Computed values

r2SCAN+rVV10 predicts that LiC8 in P-3m1 has a formation enthalpy of 0.1 eV per atom.